DFT results

- VW3Se7Te (P3m1, no. 156): r²SCAN+D3(BJ) electronic density of states near the Fermi level (within about 0.4 eV) 0.169 states/eV per atom, spin polarization ratio near the Fermi energy -13.77 %, maximum local spin moment 1.082 Bohr magnetons
- MgSbAs (Pna21): PET-OMat-S (machine-learned potential) bulk modulus B_0 37 GPa